Computed values

r²SCAN predicts that a GeSe2(112) slab (space group I-42d, No. 122) has a surface energy of 0.36 J/m². r²SCAN predicts that a HfMoN2(20-21) slab (space group P-6m2, No. 187) has a surface energy of 2.07 J/m².